O in an interstitial position at the (211) twin GB of C11b WSi2, one solute atom per 0.85 nm² by r2SCAN (remark: not checked against measurements) => Rice-Wang change in the work of separation per solute atom (negative if embrittling) (solute at its most stable site on either fracture surface) -3.15 eV, change in the work of separation per area (solute at its most stable site on either fracture surface) -0.59 J/m², free-surface segregation energy from an interstitial site in bulk WSi2 (negative if bound) (solute at its most stable site on either fracture surface) -5.43 eV
a rearranged form of bare β-Ga2O3(010), after adsorbing 5.1 HCl per nm², 1.37 nm² cell by HSE06//r2SCAN+rVV10 (remark: a rebuilt layer, which a real surface needn't reach) => shift of the vacuum level from the unmodified surface (against the potential deep in the slab) -0.31 eV
t-HfO2, Fe interstitial defect (Fe_i) by r2SCAN with HSE06 band edges (remark: a lower state may be missing; less sure for a partly filled d or f shell; the host's gap may be too narrow) => transition level above valence band (+4/+3) 2.05 eV, transition level below conduction band (+4/+3) 4.31 eV, transition level above valence band (+3/+2) 2.78 eV, transition level below conduction band (+3/+2) 3.59 eV, transition level above valence band (+2/+1) 3.54 eV, transition level below conduction band (+2/+1) 2.83 eV
clean (0001) surface of cobalt, band of the scissor of CH2 bonded to C and S (one mode per cell) at the reacting site after the step EtSH → SEt* + H* (EtSH dissociates at a bond to H), 0.8 nm² cell by rev-vdW-DF2 (remark: not checked against measurements; the product may have lower forms) => infrared intensity (per cell, field normal to the surface) 1.0 km/mol
a-Al2O3 with a surface OH coverage of 7.2 per nm², reaction O-H* + HfCp(OMe)3 → O-Hf(OMe)3* + CpH (HfCp(OMe)3 = (cyclopentadienyl)trimethoxohafnium), 1.11 nm² cell, gas at 10 Pa by transition-state theory on HSE06-D3(BJ)//r2SCAN+rVV10 (remark: r2SCAN+rVV10 missed its lab check on sticking probabilities; a higher saddle may lie on the way; a lower path may exist; crowded by its periodic images; one patch of a glass that a learned potential made; other bonds change too; the slab has a lower form; with estimated vibrations) => log10 of the rate constant of the reaction from the adsorbed state in s⁻¹ (250 °C) 3.3
diamond cubic Si [Fd-3m], interstitial Zn, charge +1, spin 1/2, about Td symmetry, nucleus: Si with 4 Si at 2.36 to 2.42 Å and 1 Zn at 2.47 Å, 2.47 Å from the atom with the most spin, mean of 4 alike by PBEsol on HSE06 geometries (remark: probably depends on the cell's size; the isotropic part lacks core polarization) => isotropic ²⁹Si hyperfine coupling a -48.5 MHz, axial ²⁹Si hyperfine coupling b (A∥ = a + 2b) 0.25 MHz
atomic N adsorbed on AlN(0001), with NH2 on three in four of the top Al atoms and NH3 on the rest, coverage 1.00 per nm² by r2SCAN+rVV10 (remark: not checked against measurements; the slab has an unscreened polarization field; at best metastable, as a reacted form is lower in r2SCAN+rVV10) => adsorption energy (negative if bound) -0.94 eV, adsorption energy (against half a free N2 molecule) 3.85 eV
4H-SiC, substitutional Cu on the Si site (Cu_Si), 4H polytype, charge -2, spin 1/2, on the hexagonal site of Si, about Cs symmetry, nucleus: Cu with 4 C at 2.01 to 2.05 Å, part of the defect and with the most spin by DD-PBE0 on HSE06 geometries (remark: transition-metal guests' couplings missed their lab check; much of the isotropic part may be the PAW potential's error; the orbital term is left out, and may be large) => isotropic ⁶³Cu hyperfine coupling a -121 MHz
the reaction MoO2(NH3)* → MoO2(NH2)* + H* on Mo/N-terminated β-Mo2N(001) by rev-vdW-DF2 => N-H distance in the transition state (breaking bond) 1.36 Å, magnitude of the transition state's imaginary frequency (rigid slab) 1148 cm-1, net Bader charge on the adsorbate in the transition state -0.94 e, zero-point correction to the forward barrier -0.17 eV
bare tungsten(110), reaction [S]* + HfCl4 → Cl* + [S]HfCl3* at a full inhibitor layer of butanethiol (bound by BuSH → C4H9* + S* + ½ H2; 2.7 per nm²), 1.48 nm² cell by r2SCAN+rVV10 (remark: not checked against measurements) => reaction energy (from the separated reactants to the adsorbed products) -0.64 eV, reaction energy (from the separated reactants to the separated products) 4.13 eV
gaseous IrMe(CO)⁺, doublet, cation of: carbonyl(methyl)iridium by ωB97X-D3(BJ) => zero-point energy 1.217 eV, lowest harmonic wavenumber 124 cm-1, highest harmonic wavenumber 3177 cm-1
HfZrO4 [Pc], vacancy of O, polar orthorhombic phase, Hf and Zr in alternate (001) planes, charge +2, on the O site with 2 Hf at 2.04 to 2.14 Å and 1 Zr at 2.17 Å by r2SCAN (remark: such values missed their lab check) => initial-state O 1s binding-energy shift from the perfect crystal (one atom 2.2 Å from the defect's centre) 0.64 eV, initial-state O 1s binding-energy shift from the perfect crystal (one atom 2.4 Å from the defect's centre) 0.67 eV, initial-state O 1s binding-energy shift from the perfect crystal (one atom 2.5 Å from the defect's centre) 0.56 eV, initial-state O 1s binding-energy shift from the perfect crystal (one atom 2.6 Å from the defect's centre, the lower in value of 2 sorts there) 0.36 eV, initial-state O 1s binding-energy shift from the perfect crystal (one atom 2.6 Å from the defect's centre, the higher in value of 2 sorts there) 0.43 eV, initial-state O 1s binding-energy shift from the perfect crystal (one atom 2.8 Å from the defect's centre, the lower in value of 2 sorts there) 0.26 eV
rock-salt MgO, O self-interstitial (O_i), charge -1, spin 1/2, about D3d symmetry, nucleus: O with 3 Mg at 1.85 Å and 1 O at 1.88 Å, part of the defect and with the most spin, mean of 2 alike by r2SCAN on HSE06 geometries (remark: this charge is never the stable one) => quadrupole coupling eQVzz/h of ¹⁷O -6.98 MHz, net spin on the atom (in its Voronoi cell) 0.463 electrons
a-InGaZnO (In:Ga:Zn = 1:3:2), Zn atom (bonded to 4 O; 3.87 Å from the defect) at an O vacancy holding one H (charge +1; as H on metal; the missing O was bonded to 1 In and 2 Ga; nearest metals Ga at 1.9 Å, Ga at 1.9 Å, In at 2.7 Å, Zn at 3.4 Å and In at 3.5 Å) by r2SCAN (remark: not checked against measurements; a learned potential made the glass; without the cell's charged background, about 0.2 eV higher per unit of positive charge; with the core hole its sign may differ) => initial-state Zn 1s binding-energy shift (relative to its element's mean in the defect-free film) 0.06 eV, initial-state Zn 1s binding-energy shift (relative to the same atom without the defect) 0.12 eV
bare platinum(111), reaction HfCl4 → HfCl3* + Cl* at a full inhibitor layer of butanethiol (bound by BuSH → C4H9S* + ½ H2; 5.4 per nm²), less one molecule per cell,, 1.67 nm² cell by r2SCAN+rVV10 (remark: the inhibitors move aside, over an unknown barrier) => reacting Hf-Cl distance at the transition state 3.22 Å, reacting Cl-Pt distance at the transition state 2.33 Å
gas-phase TiF3(NH3) fragmentation yielding TiF3 and NH3 by r2SCAN-D4//ωB97X-D3(BJ) (remark: not checked against measurements) => bond dissociation energy at 0 K 0.85 eV
GeO⁺ + OH + 2e⁻ channel in electron ionization of gas-phase GeO(OH) by CCSD(T)//ωB97X-D3(BJ) (remark: not checked against measurements) => thermochemical threshold energy at 0 K 12.60 eV
gas-phase ion-pair formation e⁻ + HfCp(OMe)3 → Hf(OMe)3⁺ + Cp⁻ + e⁻ by r2SCAN-D4//ωB97X-D3(BJ) (remark: not checked against measurements) => thermochemical threshold energy at 0 K 8.27 eV
a 6-atom Ru cluster on TiN(111), with a full layer of O in the places of the next N, lowest flat-lying form by r2SCAN+rVV10 (remark: an idealized termination) => shortest Ru-Ru distance within the cluster 2.21 Å, shortest distance to a surface O atom 1.96 Å, net Bader charge on the cluster 1.97 e, net Hirshfeld spin moment on the cluster 0.8 μB, adhesion energy against the free cluster frozen in this shape (positive if bound) 5.59 eV
Ta(CH3O)3(ads) on Al3Ta(110) with Al termination by rev-vdW-DF2 => net Bader charge on the adsorbate -1.43 e, work function change on adsorption (one adsorbate per 1.4 nm²) -0.90 eV, highest harmonic wavenumber of the adsorbate 3010 cm-1
two-atom system of uncharged H and Xe in free space, lowest electronic state found, positive if the Xe end is positive by scalar-relativistic r2SCAN => dipole moment (1.2 Å apart) -0.72 D, dipole moment (1.3 Å apart) -0.27 D, dipole moment (1.4 Å apart) 0.19 D, dipole moment (1.5 Å apart) 0.56 D, dipole moment (1.6 Å apart) 0.81 D, dipole moment (1.8 Å apart) 1.02 D
clean (0001) surface of hexagonal La2O3, C atom (in C2H6N; bonded to 3 H and N, and to La of the surface; C-N 1.47 Å, C-surface La 3.06 Å) of the adsorbed product of the step Hf(NMe2)4 → Hf(NMe2)3* + NMe2*, coverage 0.83 per nm² by HSE06 ΔSCF on r2SCAN+rVV10 geometries (remark: its lab check passed, but had no case like this; the product may have lower forms; a little less sure, as it converged slowly) => core-level C 1s binding energy (from the vacuum level of the adsorbate-free surface, calibrated to one measured line) 289.87 eV
W vacancy on Si-terminated W5Si3-type W5Si3(110), ideal cut by PBEsol (remark: not checked against measurements; its lowest form is Si vacancy plus Si on W's site; another, rearranged cut of this plane is lower) => effective formation energy (against the bulk, stoichiometric crystal at 300 °C) 1.74 eV
a-InGaZnO4 (low density, 4.75 g/cc), Zn atom (bonded to 4 O at 1.89 to 2.10 Å), defect-free, quenched sample 5 by r2SCAN (remark: such values missed their lab check; a learned potential made the glass) => quadrupole coupling C_Q of ⁶⁷Zn -26.1 MHz, field-gradient asymmetry η 0.87
clean (0001) surface of ruthenium, Cl atom (bonded to 3 Ru of the surface) of the adsorbed product of the step HfCl4 → HfCl3* + Cl*, coverage 0.99 per nm² by r2SCAN ΔSCF on r2SCAN+rVV10 geometries (remark: not checked against measurements; the product may have lower forms) => core-level Cl 2p3/2 binding-energy shift (relative to Cl bonded to Hf in gaseous HfCl4, after adding the adsorbate-free surface's work function) -2.23 eV, initial-state part of the Cl 2p3/2 shift (relative to Cl bonded to Hf in gaseous HfCl4, after adding the adsorbate-free surface's work function) 0.87 eV, final-state (screening) part of the Cl 2p3/2 shift (relative to Cl bonded to Hf in gaseous HfCl4, after adding the adsorbate-free surface's work function) -3.10 eV
chlorine substituting for silicon at the Σ5 (210)[001] symmetric tilt grain boundary in fluorite NiSi2, one solute atom per 1.30 nm² by r2SCAN (remark: not checked against measurements; the cut leaves faces that lie above the crystal's plain ones) => Rice-Wang change in the work of separation per solute atom (negative if embrittling) (solute left where the cleavage finds it) -1.66 eV, change in the work of separation per area (solute left where the cleavage finds it) -0.20 J/m², free-surface segregation energy from a substitutional site in bulk NiSi2 (negative if bound) (solute left where the cleavage finds it) -3.68 eV
vacant N site close to the coherent, pseudomorphic Al0.25Ga0.75N/GaN(0001) interface, 3.5 Å into the Al0.25Ga0.75N from interface 1, the Ga face, (0001), of GaN against Al0.25Ga0.75N, at a site bonded to 1 Al + 3 Ga by HSE06 (remark: one site in one model; one charge is only metastable; this method missed its lab check) => transition level above valence band of Al0.25Ga0.75N (0/-1) 3.57 eV, transition level below conduction band of Al0.25Ga0.75N (0/-1) 0.14 eV
zinc-blende AlP, substitutional O on the P site (O_P), charge +1, O relaxed off the site by PBEsol (partly with r2SCAN force constants) + T-matrix (remark: not checked against measurements; the defect's scattering is probably a little low; a weak resonance can come from the cell's size) => resonant phonon-scattering frequency 5.9 THz
oxygen vacancy (V_O) close to the interface between amorphous HfO2 and amorphous Al2O3, 0.1 Å into the amorphous Al2O3 from interface 1, total charge 0, reaction: the O vacancy + H2 → 2 H on its cations by HISS (remark: one path at one site in one model; more than one step, with one saddle converged; a lower spin state wasn't relaxed; not checked against measurements) => forward barrier 1.04 eV, reverse barrier 2.43 eV
the reaction Al(CH3)F2* → AlF2* + CH3* on Al-terminated Al3Ti(110) by harmonic transition-state theory on rev-vdW-DF2 (remark: this method missed its lab check on barriers) => log10 of the forward rate constant in s⁻¹ (200 °C) 7.1, log10 of the forward rate constant in s⁻¹ (300 °C) 8.1, log10 of the forward rate constant in s⁻¹ (400 °C) 8.7, log10 of the backward rate constant in s⁻¹ (300 °C, per site at unit coverages) 12.3, log10 of the reaction probability per collision from the gas (300 °C) 0.0
2H-MoSe2 (space group P63/mmc) with N replacing 1.56% of the Se atoms (5.0×10²⁰ cm⁻³), bulk layered crystal, periodic array of neutral dopants, at the undoped r2SCAN+rVV10 lattice, no spin-orbit coupling by LAK on r2SCAN+rVV10 geometries (remark: not checked against measurements; its carriers are neither clearly free nor bound) => energy of the conduction valley at 0.25 of the way from K to H relative to the band edge (undoped host) 0.172 eV, change on doping in the energy of the conduction valley at 0.25 of the way from K to H relative to the band edge -0.082 eV, depth of the valence valley at K below the valence band edge (undoped host) 0.313 eV
CHCCH* → CHC* + CH* on Ir(111) by optB88-vdW//rev-vdW-DF2 (remark: the same calculation in rev-vdW-DF2 missed its lab check) => activation barrier from the adsorbed reactant 1.27 eV